{"compound": "amorphous InGaZnO4 (cooled at 3 K/ps)", "system": "O atom (neighbours Zn at 1.88 Å (which has 4 O), Ga at 1.93 Å (5 O), Zn at 1.93 Å (4 O)), defect-free, quenched sample 3", "method": "HSE06 ΔSCF on r²SCAN geometries", "remark": "not checked against measurements; a learned potential made the glass", "O 1s core-level binding energy shift relative to the O average in the defect-free film [eV]": -0.46}